First-principles data

[HSE06 on r2SCAN geometries] SiC (P6_3mc), V_Si at the Si core of the basal-plane 90° Shockley partial, 4H polytype, Burgers vector 1/3⟨1-100⟩, line along ⟨11-20⟩, glide plane (0001), core structure: glide set, with the double-period reconstruction, one defect per 12.3 Å of line (remark: not checked against measurements; a neighbour fills the vacancy at the core or in the bulk): charge transition level ε(+2/+1) in the bulk, relative to the VBM = 1.31 eV, charge transition level ε(+1/-1) in the bulk, relative to the VBM = 2.05 eV, charge transition level ε(-1/-2) in the bulk, relative to the VBM = 2.41 eV, charge transition level ε(-2/-3) in the bulk, relative to the VBM = 2.68 eV